{"formula": "BaCu2Al", "sg": "P6_3/mmc", "xc": "PET-OMat-S (machine-learned potential)", "single-crystal elastic constant C44 [GPa]": 8.63, "ν_VRH": 0.314, "longitudinal sound velocity v_l (polycrystalline) [km s⁻¹]": 3.724, "S-wave velocity of the polycrystalline material [km s⁻¹]": 1.938, "Debye temperature derived from elastic moduli [K]": 226.6}
{"formula": "CaLa3Pt8", "sg": "Cm", "case": "point defect K_{La} (next to 1 Ca, 3 La and 12 Pt), 1 of 9 replaced", "xc": "r²SCAN+SOC", "average DOS within approximately ±0.4 eV of the Fermi level [states/eV per atom]": 0.539}
{"formula": "Ba2CaSnSe4", "sg": "P2/m", "case": "Bi substituting for Sn, 1 in 4", "xc": "hybrid DFT (HSE06)", "remark": "doubtful: it includes the strain energy of another functional's geometry", "substitutional energy [eV]": 1.21}
{"formula": "V3SnO8", "sg": "P2", "xc": "DFT (r2SCAN)", "average DOS within approximately ±0.4 eV of the Fermi level [states/eV per atom]": 0.259, "electron spin polarization in an energy window around E_F [%]": 99.74, "largest single-site spin moment (m_max) [Bohr magnetons]": 0.994}
{"formula": "Fe5Pt4Ni4", "sg": "P-1", "case": "point defect Co_{Fe} (next to 4 Fe, 3 Ni and 5 Pt), 1 of 10 replaced", "xc": "HSE12s", "average DOS within approximately ±0.4 eV of the Fermi level [states/eV per atom]": 0.287, "electron spin polarization in an energy window around E_F [%]": -23.70, "total spin moment per cell [Bohr magnetons]": 43.48, "largest single-site spin moment (m_max) [Bohr magnetons]": 3.651}
{"formula": "SnTe", "sg": "P6_3/mmc", "case": "(11-20) surface plane, d_slab = 10.8 Å", "xc": "mBEEF", "average DOS within approximately ±0.2 eV of the Fermi level [states/eV per atom]": 0.221}
{"formula": "GeSiCSn", "sg": "Pmm2", "case": "(010) surface plane, d_slab = 9.4 Å", "xc": "hybrid DFT (HSE06)", "work function [eV]": 4.49}
{"formula": "Ir3Si", "case": "slab model of the (101) surface, roughly 11 angstroms thick", "xc": "DFT (r2SCAN)", "average DOS within approximately ±0.2 eV of the Fermi level [states/eV per atom]": 0.700}
{"formula": "Au3In4", "sg": "C2/m", "xc": "HISS", "average DOS within approximately ±0.4 eV of the Fermi level [states/eV per atom]": 0.301}
{"formula": "Ba4InO", "sg": "I4_1/a", "case": "(001) surface plane, d_slab = 13.5 Å", "xc": "DFT-PBEsol", "average DOS within approximately ±0.2 eV of the Fermi level [states/eV per atom]": 1.164}
{"formula": "BeCdSi2P4", "sg": "I-4", "xc": "hybrid DFT (HSE06)", "atomic volume [Å^3/atom]": 18.8}
{"formula": "RbLaS2", "sg": "R-3m", "case": "point defect V_{La}[0], 28-atom host supercell", "xc": "DFT (LDA)", "total spin moment per cell [Bohr magnetons]": 2.995, "largest single-site spin moment (m_max) [Bohr magnetons]": 0.226}
{"formula": "CaPd2In7", "sg": "I4/mmm", "xc": "r²SCAN+SOC", "average DOS within approximately ±0.4 eV of the Fermi level [states/eV per atom]": 0.347}
{"formula": "IrCo", "sg": "P-6m2", "case": "(11-20) surface plane, d_slab = 7.9 Å", "xc": "DFT-PBEsol", "E_surf [J/m2]": 3.19}
{"formula": "Y2Te3", "sg": "Fddd", "xc": "GW (G₀W₀@PBEsol)", "calculated largest gap near E_F [eV]": 1.192, "calculated highest occupied to lowest unoccupied eigenvalue gap [eV]": 1.192}
{"formula": "Pd3Au8", "sg": "C2/m", "case": "(001) surface, 9.9 Å film", "xc": "HISS", "average DOS within approximately ±0.2 eV of the Fermi level [states/eV per atom]": 0.222}